Within DFT (LDA), TeI4 (tellurium(IV) iodide) in #141 (-1.2% (001) biaxial strain) (remark: doubtful) is found to have a hole mass (harmonic mean over directions) of 1.684 m_e.
Co3Ru4Cu5 in #156 was studied in r²SCAN+rVV10, where its density of states within about 0.4 eV of the Fermi level equals 0.719 states/eV per atom, its spin polarisation near the Fermi level equals -21.24 % and its largest spin moment on one atom equals 1.969 μB.
Mg3GaSn4 in #47 was studied in DFT (r2SCAN), where its lattice constant a equals 4.311 Å, its lattice constant b equals 4.501 Å, its lattice constant c equals 9.570 Å, its density equals 5.522 g/cm³ and its mean distance to the nearest neighbour equals 3.117 Å.
Ga2Al5P7 in #160 was studied in hybrid DFT (HSE06), where its volume equals 20.4 Å³/atom.
Mg2ZnS2Te in #36 was studied in DFT-PBEsol, where its volume equals 24.3 Å³/atom.
Within SCAN+rVV10, YNi4Cd in #216 is found to have a density of states within about 0.2 eV of the Fermi level of 0.647 states/eV per atom.
Within DFT (r2SCAN), Zn2CdSnO4 in #44 is found to have a density of 5.475 g/cm³, a mean distance to the nearest neighbour of 2.048 Å, a lattice constant a of 5.611 Å, a lattice constant b of 5.660 Å, a lattice constant c of 8.134 Å and a mean distance from the Zn site to its 4 nearest neighbours of 2.011 Å.
CO2 (carbon dioxide) in #60 (pressure: 6 GPa) was studied in G0W0+BSE, where its binding energy of the lowest direct exciton equals 3.886 eV and its refractive index at 589 nm with excitons equals 1.556. When CO2 (solid, Pa-3) at ambient pressure is measured, the refractive index is 1.41 (at 589 nm).
Within DFT (LDA), Lu5Cu4Al in #123 is found to have a density of states within about 0.2 eV of the Fermi level of 0.593 states/eV per atom.
ErSeI in #59 (+1% (001) biaxial strain) was studied in rVV10 (remark: not the ground state), where its density of states within about 0.2 eV of the Fermi level equals 1.708 states/eV per atom, its spin polarisation near the Fermi level equals -82.42 %, its largest spin moment on one atom equals 2.761 μB, its energy relative to the unstrained cell equals 1.633 meV/atom and its mean in-plane stress, positive in tension equals 0.656 GPa.
Zn2Cd2S2SeTe in Ama2 was studied in DFT (r2SCAN), where its volume equals 25.4 Å³/atom.
MnFe2Al in #123 was studied in PET-OMat-S (machine-learned potential), where its elastic constant C44 equals 112.6 GPa and its Poisson's ratio (Hill average) equals 0.247.